Formula & Functional & Remark & Barrier height from the adsorbed reactant to the transition state [eV] \\
\hline
the reaction cyclo[C(C(C)2)CHCHC(CH2)CHCH]* → cyclo[C(CC)CHCHC(CH2)CHCH]* + C* on Ru(0001) & r2SCAN+rVV10//rev-vdW-DF2 & the same calculation in rev-vdW-DF2 missed its lab check & 1.06 \\
MoO$_2$(C$_2$H$_5$)F(ads) → MoO$_2$F(ads) + C$_2$H$_5$(ads) on Mo(110) & optB88-vdW//rev-vdW-DF2 & the same calculation in rev-vdW-DF2 missed its lab check & 0.36 \\